formula	measured	functional	compression modulus [GPa]
bcc Ta	bulk modulus = 190 GPa (298 K)	CHGNet 0.3.0 (machine-learned potential)	195